DFT results

| Crystal | Space group | System | Method | Remark | Result |
|---|---|---|---|---|---|
| trigonal V3Se4Te2 | #156 | - | rev-vdW-DF2 | - | theoretical band gap Eg 0.00 eV |
| tetragonal ScCoC2 | #129 | - | revTPSS | doubtful: it includes the strain energy of another functional's geometry | enthalpy of formation -0.44 eV per atom |
| hexagonal CaAg2Al | #194 | - | HLE17 | - | electronic DOS in a window of about ±0.2 eV centered on the Fermi energy 0.453 states/eV per atom |
| monoclinic Ag4Sn | #12 | +3.6% biaxial (100) strain at constant perpendicular cell length | MACE-MPA-0 (machine-learned potential) | doubtful | strain energy per atom 20.10 meV per atom; average of the two in-plane principal stresses (tension taken as positive) 4.255 GPa |
| orthorhombic Au7Cu | #69 | - | EAM (force field) | - | incompressibility 165 GPa |
| Fe2CoGe | P4/mmm | - | rVV10 | - | enthalpy of formation -0.03 eV per atom |
| rhombohedral ZnZrO3 (zinc zirconate) | #161 | keeping the ZnTiO3 lattice | HSE06 | - | theoretical band gap Eg 6.02 eV |
| KInAs | C2/m | - | r2SCANh | - | theoretical band gap Eg 1.09 eV |
| Pb2ZnS2Se | Cmc21 | -0.5% biaxial strain in the (001) plane | PET-OMAD-S (machine-learned potential) | - | strain energy per atom 0.313 meV per atom; average of the two in-plane principal stresses (tension taken as positive) -0.373 GPa |
| monoclinic C2H10N2OTe3W | #14 | - | rVV10 | - | Hill-averaged shear modulus GH 7.28 GPa; isotropic Young's modulus in the Voigt–Reuss–Hill (VRH) scheme 19.10 GPa; νH 0.312; polycrystalline P-wave velocity 2.607 km/s; S-wave velocity of the polycrystalline material 1.362 km/s |
| orthorhombic La4CoBiSb | #38 | - | HSE06 | - | electronic DOS in a window of about ±0.2 eV centered on the Fermi energy 0.510 states/eV per atom |
| monoclinic C34H24Te2 | #15 | - | SCAN+rVV10 | - | enthalpy of formation 0.06 eV per atom |
| orthorhombic Ga4AlAs3Sb2 | #44 | +1.5% biaxial (100) strain at constant perpendicular cell length | r2SCAN | - | strain energy per atom 5.204 meV per atom; average of the two in-plane principal stresses (tension taken as positive) 2.239 GPa |
| monoclinic MgZn3Se4 | #8 | ordered, space group Cm, 42% unlike pairs | HSE06 | - | theoretical band gap Eg 2.56 eV |
| monoclinic Cu2ZnSnS4 (copper zinc tin sulfide) | #5 | - | MS-B86bl | - | theoretical band gap Eg 0.37 eV |
| C6F4I2 | P21/c | - | HSE06+D3(BJ) | doubtful: it includes the strain energy of another functional's geometry | enthalpy of formation -0.56 eV per atom |